| Compound | Symmetry | Case | Method | Remark | Result |
|---|---|---|---|---|---|
| Cu$_2$ZnGeSe$_2$S$_2$ | Pmn2$_1$ | Ho on the Cu site, at the allowed chemical potentials that minimize its formation energy | r²SCAN with HSE06 band edges | - | formation energy with the Fermi level at midgap 2.76 eV |
| AgCuGa2Te2Se2 | C2 | self-trapped electron | r²SCAN+rVV10 | no self-trapped carrier was found | self-trapping energy 0.00 eV |
| α-quartz SiO2 | P3_221, no. 154 | Zr_Si–Cu_i complex | HSE06 | the host may rearrange around Zr_Si–Cu_i(-1); the host may rearrange around Cu_i(-1) | binding energy E_b (isolated defects minus complex) for Zr_Si⁰ + Cu_i⁻ ⇌ (Zr_Si–Cu_i)⁻ 0.94 eV |
| Ca3Si2As4(141) | P2_1/c, no. 14 | top layer 3 Si, then Si | r²SCAN | - | surface energy σ 0.63 J/m² |
| Mg3P2 | Ia-3 | Sc on Mg's site | r²SCAN with HSE06 band edges | further charges may be stable | zero-phonon transition energy for hole capture by the q = 0 defect 2.05 eV; structural relaxation energy after a defect of charge 0 captures a hole 0.17 eV; vertical emission energy for radiative hole capture by the 0 state 1.89 eV; FWHM at 300 K of the luminescence from hole capture by a centre of charge 0 0.22 eV |
| perovskite LaLuO3 | - | migration of the La vacancy, ion charge: 3, path: the easiest that leads in all three directions | r²SCAN on a learned potential's paths | - | activation energy for migration in all three dimensions 3.29 eV |
| rosiaite-type CaSb2O6 | - | point defect Fe_Sb | HSE06 | further charges may be stable | charge-state transition level (0/+) referenced to the VBM 0.43 eV; charge-state transition level (0/+) under the CBM 4.36 eV; charge-state transition level (-/0) referenced to the VBM 2.39 eV; charge-state transition level (-/0) under the CBM 2.39 eV; charge-state transition level (2-/-) referenced to the VBM 2.77 eV; charge-state transition level (2-/-) under the CBM 2.01 eV |
| Sr2YSbO6 | P21/c | F on O's site, site 4e at 0.19 0.02 0.27 | r²SCAN with HSE06 band edges | - | charge-state transition level (-/+) referenced to the VBM 4.29 eV; charge-state transition level (-/+) under the CBM 1.49 eV |
| CaPtP | Pmc2_1, no. 26 | - | r²SCAN | - | calculated band gap 0.00 eV |
| CaGeSiO5 | C2/c, no. 15 | point defect V_Si | r²SCAN with HSE06 band edges | - | N_unpaired (q = -4) 0.00 |
| CuSi2P3(110) | Cc, no. 9 | top layer a half layer of Cu, then P and, on the other side, top layer a half layer of Cu, then P and Cu | r²SCAN | - | mean surface energy γ 1.13 J/m²; average isotropic surface stress (positive = tensile) 1.4 N/m |
| 4H-SiC | - | P_C–V_C complex | HSE06 | - | charge-state transition level (2+/3+) referenced to the VBM 0.90 eV; charge-state transition level (2+/3+) under the CBM 2.24 eV; charge-state transition level (+/2+) referenced to the VBM 0.98 eV; charge-state transition level (+/2+) under the CBM 2.16 eV; charge-state transition level (-/+) referenced to the VBM 2.24 eV; charge-state transition level (-/+) under the CBM 0.90 eV |
| Ca6Te5Se | C2/m | (131) surface, ending in Ca6Te5Se over Ca6Te5Se | r²SCAN+rVV10 | - | direction-averaged surface stress (tensile positive) 0.8 N/m |
| MgZn7Se8 | F-43m | Mg migration by the vacancy mechanism, charge: 2, path: the easiest | HSE06 on a learned potential's paths | - | migration barrier via the ion's own sites only 2.12 eV |
| La3Ga5SnO14 | P321, no. 150 | point defect Al_Sn | HSE06 | By its imaginary polar vibration the perfect crystal would distort at 0 K, and these numbers are for the undistorted form | charge-state transition level (-/2+) referenced to the VBM 1.15 eV; charge-state transition level (-/2+) under the CBM 4.02 eV |
| RbDyS2 | R-3m | Cl on S's site, in the growth that favours it most | r²SCAN+rVV10 with HSE06 band edges | - | formation energy with the Fermi level at midgap -0.33 eV |